First-principles data

monoclinic RuLa₂NaO₆ in C2/m was studied in DFT (PBEsol) (remark: not the ground state), where its magnetization M equals 0.3 μB/atom.
Within PET-OMat-S (machine-learned potential), cubic SnAu₂Mg in Fm3̄m is found to have a bulk modulus of 76 GPa.
Within r2SCAN meta-GGA, orthorhombic PtRhWV in Pmmm is found to have a bulk resistivity at room temperature of 10 micro-ohm cm.
orthorhombic LiSb₃O₄Cl₂ in Amm2 was studied in MACE-MPA-0 (machine-learned potential), where its formation energy from the elements equals -1.5 eV per atom.